DFT-r2SCAN gives a random substitutional alloy of Zn0.933Ru0.067Se [F-43m, No. 216] a mean absolute spin magnetic moment within Ru atomic spheres of 1.22 μB. r2SCAN+rVV10 predicts that a random substitutional alloy of Mg0.25Mn0.75Se [F-43m, No. 216] has a mean absolute spin magnetic moment within Mn atomic spheres of 4.24 μB. r2SCAN+U predicts that a random substitutional alloy of Zn(V0.25Rh0.75)2O4 [Fd-3m, No. 227] has a mean absolute spin magnetic moment within V atomic spheres of 1.54 μB. DFT-r2SCAN predicts that a random substitutional alloy of Mg0.75Cu0.25O [Fm-3m, No. 225] has a mean absolute spin magnetic moment within O atomic spheres of 0.05 μB.